Simulation summary

the gas-phase electron-impact dissociative ionization SiHFClBr + e⁻ → F⁺ + SiHClBr + 2e⁻ was studied in CCSD(T)//ωB97X-D3(BJ) (remark: not checked against measurements), where its 0 K thermochemical threshold energy equals 23.95 eV.
the gas-phase dissociative ionization e⁻ + SiH2=NH → SiHNH⁺ (rearranged) + H + 2 e⁻ (parent molecule: silanimine) was studied in ωB97M-V//ωB97X-D3(BJ) (remark: not checked against measurements), where its 0 K thermochemical threshold energy equals 9.18 eV.
Within PBE0-D3(BJ)//ωB97X-D3(BJ), the gas-phase dissociative electron attachment e⁻ + GeMe2Br → GeMe2⁻ + Br (remark: not checked against measurements) is found to have a 0 K thermochemical threshold energy of 2.13 eV.
the gas-phase ion-pair formation e⁻ + SnH(vinyl) → SnH⁺ + C2H3⁻ + e⁻ was studied in PBE0-D3(BJ)//ωB97X-D3(BJ) (remark: not checked against measurements), where its 0 K thermochemical threshold energy equals 9.50 eV.
the gas-phase dissociative ionization e⁻ + ReOCl3 → ReOCl2 + Cl⁺ + 2 e⁻ was studied in ωB97M-V//ωB97X-D3(BJ) (remark: not checked against measurements), where its 0 K thermochemical threshold energy equals 16.01 eV.
electron-impact ion-pair formation from gas-phase SiFClBrI giving SiFBrI⁺ and Cl⁻ was studied in B2GP-PLYP-D3(BJ)//ωB97X-D3(BJ) (remark: not checked against measurements), where its 0 K thermochemical threshold energy equals 8.70 eV.
Within PBE0-D3(BJ)//ωB97X-D3(BJ), the gas-phase ion-pair formation e⁻ + CH3CHFCH3 → iPr⁺ + F⁻ + e⁻ (parent molecule: 2-fluoropropane) (remark: not checked against measurements) is found to have a 0 K thermochemical threshold energy of 8.89 eV.
Within ωB97M-V//ωB97X-D3(BJ), the gas-phase ion-pair formation e⁻ + WMe4 → WMe3⁺ + CH3⁻ + e⁻ (remark: not checked against measurements; a ground state's spin is unsure) is found to have a 0 K thermochemical threshold energy of 9.87 eV.
the reaction SiFClI2(g) + e⁻ → SiFI2⁺(g) + Cl(g) + 2e⁻ was studied in CCSD(T)//ωB97X-D3(BJ) (remark: not checked against measurements), where its 0 K thermochemical threshold energy equals 12.04 eV.
Within CCSD(T)//ωB97X-D3(BJ), the PCl + H⁻ channel of DEA to gaseous PHCl (remark: not checked against measurements) is found to have a 0 K thermochemical threshold energy of 2.30 eV.
Within r2SCAN-D4//ωB97X-D3(BJ), the gas-phase dissociative ionization e⁻ + SbOCl3 → SbOCl2 + Cl⁺ + 2 e⁻ (remark: not checked against measurements) is found to have a 0 K thermochemical threshold energy of 15.66 eV.
the gas-phase ion-pair formation e⁻ + GaMe(NMe2) → GaMe⁺ + NMe2⁻ + e⁻ was studied in ωB97M-V//ωB97X-D3(BJ) (remark: not checked against measurements), where its 0 K thermochemical threshold energy equals 8.81 eV.